First-principles data

Crystal, Case, Method, Remark, ¹¹⁵In nuclear quadrupole coupling constant (C_Q) [MHz]
"a-InGaZnO4 (low density, 4.75 g/cc)", "In atom (bonded to 5 O; 2.77 Å from the defect) at interstitial H (charge -1; as a hydroxyl; nearest metals Zn at 2.6 Å, In at 2.8 Å, In at 2.8 Å, Zn at 2.9 Å and Zn at 3.1 Å)", HSE06 on r2SCAN geometries, "such values missed their lab check, which had only other elements; a learned potential made the glass; it may ionize in a larger cell; metals trap two of the electrons, and in HSE06 such forms are almost never as stable as charge +1", 206